MgS2 (magnesium sulfide) [No. 205] / PBEsol / lowest zone-center optical phonon frequency (negative if imaginary): 113.4 1/cm / isotropic average of the lattice thermal conductivity tensor at 300 K: 9.938 W/mK / directionally averaged lattice thermal conductivity at 300 K without isotope scattering: 10.14 W/mK
W-Pt compound WPt8 [No. 139] / BEEF-vdW / lowest zone-center optical phonon frequency (negative if imaginary): 78.96 1/cm
Pt-Au-Al compound Pt2AuAl [No. 123] / optPBE-vdW / lowest zone-center optical phonon frequency (negative if imaginary): 80.65 1/cm
La-Ni-Ga compound LaNiGa3 [No. 119] / HSE06 / lowest zone-center optical phonon frequency (negative if imaginary): 36.43 1/cm
cubic CaSiO3 perovskite [Pm-3m], +3% biaxial strain in the (110) plane / optPBE-vdW / lowest zone-center optical phonon frequency (negative if imaginary): 161.9 1/cm
Sr2Ca4TeSe5 [No. 5], under +1.12% shear between [100] and [010] / SevenNet-l3i5+D3(BJ) (machine-learned potential) / lowest zone-center optical phonon frequency (negative if imaginary): 75.60 1/cm
K2BiO3F [No. 107] / SevenNet-0 (machine-learned potential) / lowest zone-center optical phonon frequency (negative if imaginary): 93.71 1/cm
LaLuSe3 (lanthanum lutetium selenide) [No. 62] / PBEsol / lowest zone-center optical phonon frequency (negative if imaginary): 28.35 1/cm / average ε_∞: 8.661 / n_avg (long-wavelength limit, mean over directions): 2.943
K2NaAs (potassium sodium arsenide) [No. 216] / PBEsol / lowest zone-center optical phonon frequency (negative if imaginary): 82.44 1/cm / optical anisotropy Δn (n_e − n_o): 0.000
C49-TiSi2, (100) plane strained biaxially by -1% / r2SCAN / lowest zone-center optical phonon frequency (negative if imaginary): 198.8 1/cm
MgCd4Se5 (magnesium cadmium selenide) [No. 82] / HSE06 / lowest zone-center optical phonon frequency (negative if imaginary): 51.28 1/cm
Fe-Pb compound FePb2 [No. 140] / PBEsol / lowest zone-center optical phonon frequency (negative if imaginary): 59.34 1/cm
TlAsF6 [No. 148], (11-20) plane strained biaxially by -3% / r2SCAN / lowest zone-center optical phonon frequency (negative if imaginary): 44.57 1/cm / average ε_∞: 2.432 / n_avg (long-wavelength limit, mean over directions): 1.559
Ti-Nb-Al compound Ti2NbAl5 [No. 25] / MACE-MPA-0 (machine-learned potential) / lowest zone-center optical phonon frequency (negative if imaginary): 148.1 1/cm
Cd3Zn2Se2Te3 [No. 44], (010) plane strained biaxially by +2% / Stillinger-Weber (force field) / lowest zone-center optical phonon frequency (negative if imaginary): 44.32 1/cm
V-Mn-Ir-Ni compound VMnIrNi [No. 47] / r2SCAN (remark: doubtful) / lowest zone-center optical phonon frequency (negative if imaginary): 155.6 1/cm
Al3PAs2 [No. 44], (001) plane strained biaxially by -1.5% / PBEsol / lowest zone-center optical phonon frequency (negative if imaginary): 88.40 1/cm / isotropic average of the lattice thermal conductivity tensor at 300 K: 44.01 W/mK / directionally averaged lattice thermal conductivity at 300 K without isotope scattering: 44.01 W/mK
MgAg2SnS4 (magnesium silver tin sulfide) [No. 111] / PET-OMAD-S (machine-learned potential) / lowest zone-center optical phonon frequency (negative if imaginary): 34.63 1/cm / isotropic average of the lattice thermal conductivity tensor at 300 K: 1.596 W/mK / phonon thermal conductivity κ_ph in the plane normal to c at 300 K: 1.680 W/mK / κ_L along the c axis at 300 K: 1.428 W/mK / directionally averaged lattice thermal conductivity at 300 K without isotope scattering: 1.605 W/mK
Ba3Sc4O9 (barium scandium oxide) [No. 148] / PBEsol / lowest zone-center optical phonon frequency (negative if imaginary): 52.58 1/cm
Zn5S3Te2 [No. 5], -3% [010] uniaxial strain / r2SCAN / lowest zone-center optical phonon frequency (negative if imaginary): 76.14 1/cm
Zr-Rh-Bi compound ZrRhBi [No. 216], (001) plane strained biaxially by +2% / r2SCAN / lowest zone-center optical phonon frequency (negative if imaginary): 146.4 1/cm
NaAg2Cl3 [Immm] / GAM / lowest zone-center optical phonon frequency (negative if imaginary): -92.09 1/cm / average ε_∞: 3.192 / n_avg (long-wavelength limit, mean over directions): 1.786
RbAu2PSe4 [No. 23], 1.5 GPa / HISS / lowest zone-center optical phonon frequency (negative if imaginary): 18.57 1/cm
ZrTiZn4 [F-43m] / PET-OMat-S (machine-learned potential) / lowest zone-center optical phonon frequency (negative if imaginary): 99.44 1/cm
Hf2ZrSe2Te4 [No. 156], +1.6% [11-20] uniaxial strain / rVV10 / lowest zone-center optical phonon frequency (negative if imaginary): 17.10 1/cm
Sr-Ca-Pt-Zn compound SrCaPtZn [No. 216] / PET-MAD-S 1.6 (machine-learned potential) / lowest zone-center optical phonon frequency (negative if imaginary): 62.26 1/cm
YScIn2N4 (yttrium scandium indium nitride) [No. 123] / LDA (remark: doubtful) / lowest zone-center optical phonon frequency (negative if imaginary): -151.7 1/cm
Cs2PdF6 (cesium palladium fluoride) [No. 164], 20 GPa / r²SCAN+D3(BJ)-ATM / lowest zone-center optical phonon frequency (negative if imaginary): 104.5 1/cm / average ε_∞: 3.345 / n_avg (long-wavelength limit, mean over directions): 1.829 / optical anisotropy Δn (n_e − n_o): -0.005
HfTeF2 [No. 160] / PBEsol / lowest zone-center optical phonon frequency (negative if imaginary): 126.4 1/cm / average ε_∞: 8.921 / n_avg (long-wavelength limit, mean over directions): 2.987
Al5As3Se3 [No. 25] / r2SCAN / lowest zone-center optical phonon frequency (negative if imaginary): 53.12 1/cm / isotropic average of the lattice thermal conductivity tensor at 300 K: 16.23 W/mK / directionally averaged lattice thermal conductivity at 300 K without isotope scattering: 17.09 W/mK
Cs4AuCuAs2 (cesium gold copper arsenide) [No. 12], +1.5% [100] uniaxial strain / PBEsol / lowest zone-center optical phonon frequency (negative if imaginary): 35.60 1/cm
Ta-Ir-Pd-Ni compound TaIrPdNi [No. 119] / r2SCAN / lowest zone-center optical phonon frequency (negative if imaginary): 122.6 1/cm